IrMo$_2$Te$_4$I$_3$ [No. 149]
functional: HSE06
calculated energy gap: 1.4 eV

Li2BaCdAs2 [P3m1]
functional: HSE06
calculated lowest direct bandgap: 0.96 eV